DFT results

vdW-DF-cx predicts that S on the Br site in WOBr$_2$I$_2$ [C2/m] (dopant: S, 25%) (remark: doubtful) has a density of states within about 0.4 eV of the Fermi energy of 0.537 states/eV per atom. N12 gives the (100) face of Sc$_4$RuCo [I422] (9.4 Å thick) a density of states within about 0.2 eV of the Fermi energy of 0.940 states/eV per atom. DFT (PBEsol) gives TiPdIn [P-62m] an incompressibility of 131 GPa. hybrid DFT (HSE06) gives the (010) face of TiTaO$_4$ [P2$_1$/c] (9.4 Å thick) an electron affinity (EA) of 3.96 eV. vdW-DF3-opt1 predicts that the (10-10) surface of ZrRh3Ge2 [P63/mmc] (7.3 Å film) has a γ$_{surf}$ of 2.09 J/m². hybrid DFT (HSE06) predicts that Zr on the Y site (site 2 of 2) in Y$_3$Zn$_2$Ga$_4$ [C2/m] (1 out of 9) has a density of states within about 0.4 eV of the Fermi energy of 0.375 states/eV per atom. MACE-MPA-0 (machine-learned potential) gives Zr$_5$Ta$_3$Co$_2$Ni$_2$ [Cm] a v$_t$ (polycrystal) of 2.097 km/s and a Debye temperature Θ$_D$ from the average sound velocity of 272.1 K. HISS gives a neutral missing Ni atom (site 2 of 4) in Ti$_2$Ni$_9$Sb [P4/mmm] (supercell of 48 atoms) a density of states within about 0.4 eV of the Fermi energy of 0.290 states/eV per atom. hybrid DFT (HSE06) predicts that the (11$\bar{2}$0) face of NiAgCu$_2$ [R$\bar{3}$m] (3.9 Å thick) has a density of states within about 0.2 eV of the Fermi energy of 0.222 states/eV per atom, a spin polarisation near the Fermi level of -2.87 % and a highest spin moment of any atom of 0.996 μ_B. DFT (r2SCAN) gives Sc6FeZn5 [Immm] a ΔE$_f$ of -0.33 eV atom⁻¹. PET-OMat-S (machine-learned potential) gives the (010) face of Cu$_2$HgSiS$_3$Se [Cm] (11.6 Å thick) a γ$_{surf}$ of 0.37 J/m². TASK predicts that the (001) surface of Sn2GeSi [P21/m] (7.0 Å film, hydrogen-capped) has an E$_{vac}$ − E$_{VBM}$ of 4.77 eV. rev-vdW-DF2 gives Sb substituting for Se (site 6 of 7) in Hf4Se7Te [P3m1] (1 in 21) (remark: doubtful: it includes the strain energy of another functional's geometry) a substitutional energy of 2.62 eV. HISS predicts that Au on the Co site in CoSn$_2$ [I4/mcm] (1 out of 8) has a density of states within about 0.4 eV of the Fermi energy of 0.335 states/eV per atom. DFT (r2SCAN) predicts that a neutral missing Fe atom in BaEuFe$_2$O$_5$ [P4/mmm] (supercell of 36 atoms) (remark: not the ground state) has a density of states within about 0.4 eV of the Fermi energy of 0.304 states/eV per atom, a spin polarisation near the Fermi level of 27.28 %, a net spin magnetisation per cell of 55.97 μ_B and a highest spin moment of any atom of 6.259 μ_B. optB86b-vdW gives the (11$\bar{2}$0) face of α-MoB$_2$ [P6/mmm] (4.5 Å thick) (remark: doubtful: it includes the strain energy of another functional's geometry) a γ$_{surf}$ of 2.67 J/m². hybrid DFT (HSE06) predicts that a neutral missing Ge atom in YCuMnGe$_2$ [I$\bar{4}$m2] (supercell of 25 atoms) has a density of states within about 0.4 eV of the Fermi energy of 0.298 states/eV per atom, a spin polarisation near the Fermi level of -16.93 %, a net spin magnetisation per cell of 21.56 μ_B and a highest spin moment of any atom of 4.320 μ_B. DFT (LDA) predicts that the (11$\bar{2}$0) face of SrYPt$_2$P$_2$ [P$\bar{3}$m1] (6.1 Å thick) has a theoretical band gap of 0.00 eV. PET-OMAD-S (machine-learned potential) predicts that YCu$_4$Zn$_2$ [I4/mmm] has a ΔE$_f$ of -0.23 eV atom⁻¹. r2SCAN+SOC gives a substitutional Sn dopant (14-fold site) in omega-Ti (1 out of 36) (remark: doubtful: the average over energy may be far from the value at the Fermi level itself, and can even change the other way) a density of states within about 0.4 eV of the Fermi energy of 1.021 states/eV per atom. HSE03 predicts that a substitutional Si dopant (site 1 of 2) in 4H hexagonal Ag (1 out of 36) has a density of states within about 0.4 eV of the Fermi energy of 0.241 states/eV per atom. DFT (r2SCAN) predicts that the (100) surface of VFePtPd [I-4m2] (3.8 Å film) has a γ$_{surf}$ of 2.37 J/m². r2SCAN+rVV10 predicts that Sn on the Zr site (next to 3 S and 3 Se) in a sheet of Zr$_2$TiS$_3$Se$_3$ (1 out of 6) has an E$_{vac}$ − E$_{VBM}$ of 6.09 eV. EAM (force field) predicts that the (11$\bar{2}$0) face of Co$_3$PdNi$_2$ [P$\bar{6}$m2] (7.6 Å thick) has a γ$_{surf}$ of 1.95 J/m².